DFT results

Q: What does DFT (r2SCAN) give for the Ba-Pd-Cu-Sn compound Ba₂PdCu₃Sn₄ (P4̄m2)?
A: The nearest neighbours (Cu–Sn) is 2.67 Å, the nearest neighbours (Pd–Sn) is 2.67 Å and the nearest neighbours (Ba–Pd) is 3.54 Å.

Task: estimate the DFT (r2SCAN) result for the La-Cu compound La₂Cu₃ (Cmcm).
Answer: nearest neighbours (Cu–Cu) 2.48 Å and nearest neighbours (La–Cu) 3.02 Å